Simulation summary

HSE06 on r²SCAN geometries gives a Ga atom (bonded to 5 O; 3.66 Å from the defect) at an O vacancy holding one H (charge -1; as H on metal; the missing O was bonded to 2 Ga and 2 Zn; nearest metals Ga at 1.6 Å, Zn at 1.7 Å, Zn at 2.0 Å, Ga at 2.5 Å and Zn at 3.4 Å) in amorphous InGaZnO4 (cooled at 3 K/ps) (remark: such values missed their lab check; a learned potential made the glass; it may ionize in a larger cell; metals trap two of the electrons, and in HSE06 such forms are almost never as stable as charge +1) a ⁷¹Ga quadrupole coupling constant (C_Q) of 6.0 MHz.
DFT (r2SCAN) gives a Ga atom (bonded to 4 O; 3.26 Å from the defect) at interstitial H (charge +1; as a hydroxyl; nearest metals Zn at 2.4 Å, Ga at 2.6 Å, In at 2.7 Å, Ga at 2.9 Å and Ga at 3.3 Å) in a-InGaZnO (In:Ga:Zn = 1:4:1) (remark: such values missed their lab check; a learned potential made the glass) a ⁷¹Ga quadrupole coupling constant (C_Q) of -12.7 MHz and an asymmetry parameter of the nuclear quadrupole interaction of 0.28.
LAK on r²SCAN geometries gives a Ga atom (bonded to 5 O; 3.51 Å from the defect) at an O vacancy (charge +2; the missing O was bonded to 3 Ga and 1 Zn; nearest metals Ga at 2.4 Å, Ga at 2.4 Å, Ga at 2.5 Å, Zn at 2.7 Å and Zn at 3.0 Å) in amorphous Ga-Zn oxide (Ga:Zn = 2:1) (remark: such values missed their lab check; a learned potential made the glass; includes a lasting rearrangement of the glass) a ⁷¹Ga quadrupole coupling constant (C_Q) of 14.0 MHz.
HSE06 on r²SCAN geometries gives a Ga atom (bonded to 5 O; 3.16 Å from the defect) at an O vacancy holding one H (charge -1; as H on metal; the missing O was bonded to 3 Ga; nearest metals Ga at 1.6 Å, Ga at 1.7 Å, Ga at 2.1 Å, Ga at 3.2 Å and Ga at 3.6 Å) in amorphous Ga-Zn oxide (Ga:Zn = 5:1) (remark: such values missed their lab check; a learned potential made the glass; metals trap two of the electrons) a ⁷¹Ga quadrupole coupling constant (C_Q) of 16.2 MHz.
r²SCAN with semicore states gives a Ga atom (bonded to 4 O at 1.82 to 1.85 Å) (the lower in coupling of 2 such) in a-InGaZnO (In:Ga:Zn = 1:2:1) (defect-free, quenched sample 6) (remark: such values missed their lab check; a learned potential made the glass) a ⁷¹Ga quadrupole coupling constant (C_Q) of 12.1 MHz.
r²SCAN with semicore states gives a Ga atom (bonded to 5 O at 1.84 to 2.25 Å) in amorphous Ga2O3 (defect-free, quenched sample 6) (remark: such values missed their lab check; a learned potential made the glass) a ⁷¹Ga quadrupole coupling constant (C_Q) of -13.4 MHz.
LAK on r²SCAN geometries predicts that a Ga atom (bonded to 5 O at 1.85 to 2.05 Å) in amorphous In-Ga oxide (In:Ga = 1:2) (defect-free, quenched sample 6) (remark: such values missed their lab check; a learned potential made the glass) has a ⁷¹Ga quadrupole coupling constant (C_Q) of 13.3 MHz.
LAK on r²SCAN geometries gives a Ga atom (bonded to 5 O at 1.82 to 2.06 Å) in amorphous In-Ga-Zn oxide (In:Ga:Zn = 3:2:1) (defect-free, quenched sample 4) (remark: such values missed their lab check; a learned potential made the glass) a ⁷¹Ga quadrupole coupling constant (C_Q) of -14.1 MHz.
LAK on r²SCAN geometries predicts that a Ga atom (bonded to 4 O at 1.82 to 1.95 Å) in amorphous Ga-Zn-O with Ga:Zn = 1:2 (defect-free, quenched sample 6) (remark: such values missed their lab check; a learned potential made the glass) has a ⁷¹Ga quadrupole coupling constant (C_Q) of 21.6 MHz.
LAK on r²SCAN geometries gives a Ga atom (bonded to 5 O at 1.86 to 2.07 Å) in a-InGaZnO (In:Ga:Zn = 2:1:2) (defect-free, quenched sample 5) (remark: such values missed their lab check; a learned potential made the glass) a ⁷¹Ga quadrupole coupling constant (C_Q) of -9.8 MHz.
r²SCAN with semicore states gives a Ga atom (bonded to 4 O at 1.83 to 1.93 Å) in amorphous In-Ga-O with In:Ga = 3:1 (defect-free, quenched sample 6) (remark: such values missed their lab check; a learned potential made the glass) a ⁷¹Ga quadrupole coupling constant (C_Q) of -12.3 MHz.
HSE06 on r²SCAN geometries gives a Ga atom (bonded to 5 O; 3.18 Å from the defect) at interstitial H (charge -1; as a hydroxyl; nearest metals Zn at 2.6 Å, Zn at 2.6 Å, Zn at 2.6 Å, Ga at 2.6 Å and Zn at 2.8 Å) in a-InGaZnO (In:Ga:Zn = 1:3:6) (remark: such values missed their lab check; a learned potential made the glass; it may ionize in a larger cell; metals trap two of the electrons, and in HSE06 such forms are almost never as stable as charge +1; includes a lasting rearrangement of the glass) a ⁷¹Ga quadrupole coupling constant (C_Q) of -27.0 MHz.